Crystal & Symmetry & Functional & Remark & Enthalpy of formation [eV per atom] \\
\hline
PdAsSe & P213 & GGA-PBEsol & - & -0.39 \\
Cs2Fe3SnF12 & R-3m & PBE+U & - & -2.81 \\
La4AsTe3 & R-3m & OFR2 & doubtful: it includes the strain energy of another functional's geometry & -1.77 \\
Al5Ni2Hf & I4/mmm & HSE06 & - & -0.63 \\
Sn2InLu & P4/nmm & PET-OMAD-S (machine-learned potential) & - & -0.44 \\
SnNi5P & P4/mmm & r2SCAN+rVV10 & - & -0.36 \\
Ga3Ni12Ru & P4/mmm & MACE-MPA-0 (machine-learned potential) & - & -0.20 \\
C5H8O3 & C2/c & r2SCAN+D3(BJ) & - & -0.51 \\